Calculated properties

Task: estimate the HSE result for Si₅C (I-4m2, #119) (biaxially strained by +2.25% in the (001) plane) (remark: doubtful).
Answer: calculated band gap 0.3 eV

Task: estimate the HSE result for ordered Mg₀.₂Cd₀.₄Hg₀.₄Se (R3m, #160).
Answer: calculated band gap 0.9 eV

Task: estimate the HSE result for Sr₂LaTaO₆ (R-3, #148).
Answer: calculated band gap 5.2 eV

Q: What does LDA give for K₂TeBr₄I₂ (I4/m, #87) (biaxially strained by +1.5% in the (001) plane)?
A: The calculated band gap is 1.8 eV.

Q: What does PBE0+SOC give for ordered In₀.₅Ga₀.₂₅Al₀.₂₅Sb (R3m, #160)?
A: The calculated band gap is 0.8 eV.

Q: What does HSE give for Pt5SnP (P4/mmm)?
A: The calculated band gap is 0.0 eV.

Task: estimate the HSE result for ordered Mg₀.₇₅Zn₀.₂₅O (P3m1, #156) (biaxially strained by +0.75% in the (0001) plane).
Answer: calculated band gap 3.8 eV

Task: estimate the LC-ωPBE result for NaSnBr₃ (sodium tin bromide) (Cmc2₁, #36).
Answer: calculated band gap 7.4 eV

Task: estimate the r2SCAN+SOC result for Zr₅Ga (P4/mmm, #123).
Answer: calculated band gap 0.0 eV

Task: estimate the HSE result for Ga₇P₆Sb (R3m, #160).
Answer: calculated band gap 0.6 eV

Task: estimate the B3LYP result for Al2CO (P-4m2).
Answer: calculated band gap 2.6 eV

In experiments on MgF2 (P42/mnm), the band gap is 12.2 eV.
Q: What does HSE give for sellaite (magnesium fluoride)?
A: The calculated band gap is 9.4 eV.